First-principles data

[r²SCAN+D3(BJ)] VBr2 [P-3m1]: mean atomic volume = 25.6 Å³/atom